First-principles data

r2SCAN+U predicts that orthorhombic KCu2O2 (space group Cmcm, No. 63) has a spin-spiral energy gain over the lowest collinear state of 1.1 meV per magnetic atom, a turn angle per unit length of the magnetic spiral of 213 ° per nm, a spin-spiral period of 17 Å and a departure from collinearity between the closest mutually rotated neighbouring moments in the spiral of 64 degrees. r²SCAN gives tetragonal Ti5MnSb2 (space group I4/mcm, No. 140) a spin-spiral energy gain over the lowest collinear state of 0.0 meV per magnetic atom, a turn angle per unit length of the magnetic spiral of 0 ° per nm and a departure from collinearity between the closest mutually rotated neighbouring moments in the spiral of 0.00 degrees. r2SCAN+U predicts that monoclinic Cu2NiCl6 (space group C2/m, No. 12) has a spin-spiral energy gain over the lowest collinear state of 0.9 meV per magnetic atom, a turn angle per unit length of the magnetic spiral of 149 ° per nm, a spin-spiral period of 24 Å and a departure from collinearity between the closest mutually rotated neighbouring moments in the spiral of 50 degrees. r²SCAN gives rhombohedral Ba2LaBiNi2Ru2O12 (space group R-3, No. 148) a spin-spiral energy gain over the lowest collinear state of 0.0 meV per magnetic atom, a turn angle per unit length of the magnetic spiral of 0 ° per nm, a departure from collinearity between the closest mutually rotated neighbouring moments in the spiral of 0.00 degrees and a portion of the energy cost of twisting the magnetic order offset by frustrated couplings of 10 %. r2SCAN+rVV10 predicts that CoIn2Te4 (space group P3m1) has a spin-spiral energy gain over the lowest collinear state of 2.4 meV per magnetic atom, a turn angle per unit length of the magnetic spiral of 561 ° per nm, a spin-spiral period of 6 Å and a departure from collinearity between the closest mutually rotated neighbouring moments in the spiral of 60 degrees. r2SCAN+U gives monoclinic Mg4V3O7 (space group C2/m, No. 12) a spin-spiral energy gain over the lowest collinear state of 2.8 meV per magnetic atom and a departure from collinearity between the closest mutually rotated neighbouring moments in the spiral of 41 degrees. r²SCAN gives orthorhombic MnFe2Pd (space group Immm, No. 71) a spin-spiral energy gain over the lowest collinear state of 0.0 meV per magnetic atom, a turn angle per unit length of the magnetic spiral of 0 ° per nm, a departure from collinearity between the closest mutually rotated neighbouring moments in the spiral of 0.00 degrees and a portion of the energy cost of twisting the magnetic order offset by frustrated couplings of 25 %. r²SCAN gives MnIr3 (space group P63/mmc) a spin-spiral energy gain over the lowest collinear state of 0.0 meV per magnetic atom, a departure from collinearity between the closest mutually rotated neighbouring moments in the spiral of 0.00 degrees and a turn angle per unit length of the magnetic spiral of 0 ° per nm.